At the PET-OMat-S (machine-learned potential) level, the (11-20) surface of GaAlN2 (P3m1) (6.3 Å film) shows a surface energy of 1.92 J/m².